Formula, System, Method, Nearest-neighbor distance from the molecule's C to surface Mo [angstrom], Smallest adsorbate–substrate Mo–Mo separation [angstrom], Precursor Mo height relative to the top of the undisturbed layer (highest heavy atom) [angstrom], net Bader charge of the adsorbed molecule [e]
bare Mo(110) slab, "bis(ethylbenzene)molybdenum adsorbed on a full inhibitor layer of (dimethylamino)trimethylsilane (bound by SiMe3(NMe2) → SiC5H14N* + ½ H2; 2.0 per nm²), less one molecule per cell,, simulation cell cross-section 1.54 nm²", r2SCAN+rVV10, 2.20, 2.55, -2.7, -1.22